Simulation summary

crystal & symmetry & case & theory & remark & result \\
\hline
CdZn₂STe₂ & I4̄m2, no. 119 & +3% uniaxial strain along [001] & MACE-MPA-0 (machine-learned potential) & without LO-TO splitting & highest optical phonon frequency at Γ 237 cm⁻¹ \\
SrIr2P2 & P3221 & - & SevenNet-l3i5 (machine-learned potential) & - & formation energy per atom -0.91 eV per atom \\